With dielectric-dependent PBE0, we obtain for an a-La₀.₆Be₀.₄O₁.₃ gate dielectric on GaSb (remark: a learned potential made the glass; this method failed its lab check) a theoretical forbidden gap width of the dielectric of 5.745 eV.
With dielectric-dependent PBE0, we obtain for amorphous Ta0.9Sc0.1O2.4 on Ga2AsP (remark: a learned potential made the glass; this method failed its lab check) a theoretical forbidden gap width of the dielectric of 5.574 eV.